{"formula": "hexagonal PbS", "sg": "P6_3mc, #186", "case": "+1% biaxial strain in the (0001) plane", "xc": "rev-vdW-DF2", "elastic strain energy [meV per atom]": 0.912, "avg. in-plane stress (+ = tension) [GPa]": 0.515}
{"formula": "SrCaS4", "sg": "P4/nbm", "xc": "PBEsol", "average volume per atom [Å3/atom]": 21.6}
{"formula": "Sr4MgZn3Ge4", "sg": "C2/c", "xc": "r²SCAN", "average volume per atom [Å3/atom]": 25.2}
{"formula": "Zr3PtPdNiGa3", "sg": "P-62m", "xc": "PBEsol", "near-Fermi-level density of states (DOS, window half-width ≈ 0.4 eV) [states/eV per atom]": 0.428}
{"formula": "orthorhombic Cs2MgPb", "sg": "Cmcm, #63", "xc": "PBEsol+D3(BJ)", "remark": "doubtful: the gap is so narrow that the bands may be crossed or inverted", "theoretical E_g [eV]": 0.03}
{"formula": "orthorhombic ZrCoSi", "sg": "Pnma, #62", "case": "-1.5% biaxial strain in the (100) plane", "xc": "HSE06", "theoretical E_g [eV]": 0.00}
{"formula": "rhombohedral CsNaTlBi", "sg": "R3m, #160", "xc": "MACE-MPA-0 (machine-learned potential)", "remark": "without LO-TO splitting", "top zone-centre optical mode [cm-1]": 153}
{"formula": "Sn2GePb", "sg": "I-42d", "xc": "PBEsol+D3(BJ)", "remark": "doubtful: it includes the strain energy of another functional's geometry", "formation enthalpy [eV/atom]": 0.15}
{"formula": "hexagonal Cs5KBi2", "sg": "P-6m2, #187", "xc": "WC", "near-Fermi-level density of states (DOS, window half-width ≈ 0.2 eV) [states/eV per atom]": 0.405}
{"formula": "monoclinic Sr2MgNbO6", "sg": "C2/m, #12", "case": "-1.5% biaxial strain in the (001) plane", "xc": "PBEsol", "near-Fermi-level density of states (DOS, window half-width ≈ 0.2 eV) [states/eV per atom]": 0.756, "elastic strain energy [meV per atom]": 4.568, "avg. in-plane stress (+ = tension) [GPa]": -3.499}
{"formula": "orthorhombic MnFe5CoNi", "sg": "Immm, #71", "xc": "r2SCAN-L", "remark": "doubtful: it includes the strain energy of another functional's geometry", "formation enthalpy [eV/atom]": 0.03}
{"formula": "monoclinic ZrSnPtTe6", "sg": "Cm, #8", "xc": "HSE06", "theoretical direct gap E_g,dir [eV]": 0.930}
{"formula": "orthorhombic Sc2PSe", "sg": "Pmmn, #59", "case": "-0.75% biaxial strain in the (001) plane", "xc": "optPBE-vdW", "average volume per atom [Å3/atom]": 19.7}
{"formula": "monoclinic Ni4Au2Ag3", "sg": "C2/m, #12", "case": "on the lattice of Pd4Au2Ag3", "xc": "PBEsol+DMFT", "largest paramagnetic-state d-shell local moment at long times [Bohr magnetons]": 0.644, "largest unscreened (instantaneous) d-shell local moment [Bohr magnetons]": 1.027, "quasiparticle mass enhancement 1/Z": 4.380}
{"formula": "orthorhombic La2MoO6", "sg": "Ccce, #68", "xc": "PBEsol", "volumetric mass density [g/cm3]": 5.930, "mean nearest-neighbour distance [angstrom]": 2.035, "lattice parameter a [angstrom]": 5.743, "b lattice parameter [angstrom]": 15.93, "unit cell dimension c [angstrom]": 5.750, "avg. NN distance at the La site (6 neighbors) [angstrom]": 2.478}
{"formula": "orthorhombic Co4RhNiAl6", "sg": "Imm2, #44", "case": "-1% uniaxial strain along [001]", "xc": "PET-OMat-S (machine-learned potential)", "average volume per atom [Å3/atom]": 12.0}
{"formula": "orthorhombic Hg3GeS2Se2", "sg": "Cmmm, #65", "xc": "HSE06", "theoretical E_g [eV]": 0.00}
{"formula": "La3Cu2Ge4", "sg": "C2/m", "xc": "r²SCAN", "average volume per atom [Å3/atom]": 22.4}
{"formula": "tetragonal HfNi2Zn", "sg": "P4/mmm, #123", "xc": "HSEsol", "C13 [GPa]": 130.3, "C33 [GPa]": 238.5, "C44 [GPa]": 51.54, "ν_VRH": 0.340, "polycrystalline longitudinal sound velocity [km s⁻¹]": 4.641, "transverse elastic wave velocity in the polycrystal [km s⁻¹]": 2.283}
{"formula": "tetragonal Ti2CoAl5", "sg": "P4/mmm, #123", "xc": "r²SCAN", "remark": "doubtful", "average volume per atom [Å3/atom]": 14.7}
{"formula": "Ta3SnC4", "sg": "Pm", "xc": "r²SCAN", "formation enthalpy [eV/atom]": 0.50}
{"formula": "tetragonal Sb3Ga2N5", "sg": "I-4m2, #119", "xc": "PBEsol", "near-Fermi-level density of states (DOS, window half-width ≈ 0.2 eV) [states/eV per atom]": 0.211}
{"formula": "monoclinic Mg4S2I3Br", "sg": "Cm, #8", "xc": "r2SCAN+D3(BJ)-ATM", "formation enthalpy [eV/atom]": -1.60}
{"formula": "orthorhombic TiV2Ta3Ge3", "sg": "Amm2, #38", "xc": "PBEsol", "largest Ti–ligand distance in the first coordination shell [angstrom]": 3.024}